compound & space group & system & theory & remark & result \\
\hline
NbWSSe3 & Pmn21 & - & DFT-LDA & doubtful: it includes the strain energy of another functional's geometry & formation energy per atom -0.8 eV per atom \\
Fr2LuAgBr6 & Fm-3m, No. 225 & neutral H_i defect, 30-site supercell & r2SCAN meta-GGA & - & total spin moment ms of the cell 1 μB \\
AgIn3P2Te2 & P-4m2, No. 115 & Pb_In defect (next to 2 P and 2 Te), 1 out of 12 & HSE06 hybrid DFT & - & calculated E_LUMO − E_HOMO 0.000 eV \\
ZrVF6 & I4/mmm & - & HSE06 hybrid DFT & - & calculated widest band gap in the vicinity of the Fermi level 3.199 eV; calculated E_LUMO − E_HOMO 3.199 eV; maximum local spin moment 2.697 μB \\
Eu2ZnCu3Ga4 & Cm, No. 8 & - & PET-OMat-S (machine-learned potential) & - & bulk elastic modulus 66 GPa \\
NiWO4 & P2/c & (110) surface, 10.6 Å film & DFT (PBEsol) & not the ground state & surface energy γ 0.8 J/m^2 \\
LaY2Ni4Zn2 & C2/m & (010) surface, 8.2 Å film & HSE06 hybrid DFT & - & calculated bandgap 0.0 eV \\
Ag4Al3 (11-20) surface & R-3m, No. 166 & thickness t = 4.3 Å & SCAN+rVV10 & - & calculated bandgap 0.0 eV \\
CaRhN & P42/mmc, No. 131 & Ga_Rh defect, 1 out of 8 & DFT (PBEsol) & - & ΔE_sub 0.4 eV \\
Ag3Cu2InSn2 & Pm, No. 6 & Cd_Ag defect (next to 2 Ag, 4 Cu, 2 In and 3 Sn), 1 out of 12 & DFT (PBEsol) & - & ΔE_sub 0.2 eV \\
ZrTiSi (001) surface & I4/mmm, No. 139 & thickness t = 7.3 Å & r2SCAN meta-GGA & - & vacuum work function 3.2 eV \\
Th2NSbO & I-4m2, No. 119 & - & DFT-LDA & - & calculated direct band gap 0.402 eV \\
BaAu2GaSi (100) surface & P4/nmm, No. 129 & thickness t = 6.8 Å & MACE-MPA-0 (machine-learned potential) & - & surface energy γ 0.6 J/m^2 \\
Y2RhSn (100) surface & P21/m, No. 11 & thickness t = 17.4 Å & HSE06 hybrid DFT & doubtful: it includes the strain energy of another functional's geometry & surface energy γ 1.1 J/m^2 \\
Ta5Mo2 (100) surface & I4/mmm, No. 139 & thickness t = 8.1 Å & PET-OMAD-S (machine-learned potential) & - & surface energy γ 3.1 J/m^2 \\
Pd13Te3 & Fd-3m, No. 227 & Br_Te defect (site 2 of 2), 1 out of 6 & HSE06 hybrid DFT & - & ΔE_sub 2.2 eV \\
LaIr2Al2 & P4/nmm & - & PET-OMat-S (machine-learned potential) & - & cell volume per atom 19 A^3/atom \\
Zr2TiCu & P4/mmm, No. 123 & - & DFT (PBEsol) & - & single-crystal elastic constant C13 102.4 GPa; single-crystal elastic constant C33 151.4 GPa; single-crystal elastic constant C44 66.82 GPa; Poisson's ratio (Voigt–Reuss–Hill average) 0.326; aggregate compressional wave velocity VP 5.154 km/s; vt (polycrystal) 2.618 km/s \\
In2GaP2As & Cm, No. 8 & - & HISS & - & calculated widest band gap in the vicinity of the Fermi level 1.685 eV; calculated E_LUMO − E_HOMO 1.685 eV \\
SrAl2S4 (strontium thioaluminate) & I422, No. 97 & - & DFT-LDA & - & bulk elastic modulus 49 GPa \\
Ba3Zn2Ge2 & Immm, No. 71 & - & DFT (PBEsol) & - & cell volume per atom 30 A^3/atom \\
Ba2Ca7 & P-31m, No. 162 & Hf_Ca defect (next to 6 Ba and 6 Ca), 14.3% Hf-doped & vdW-DF2 & - & electronic density of states near the Fermi level (within about 0.4 eV) 1.631 states/eV per atom \\
TaPd7 & C2/m, No. 12 & Au_Pd defect (next to 8 Pd and 4 Ta), 1 out of 28 & DFT (PBEsol) & - & electronic density of states near the Fermi level (within about 0.4 eV) 0.578 states/eV per atom \\
TaNbSn4 & I4/mcm, No. 140 & Pb_Sn defect, 1 out of 16 & DFT (PBEsol) & - & electronic density of states near the Fermi level (within about 0.4 eV) 0.578 states/eV per atom \\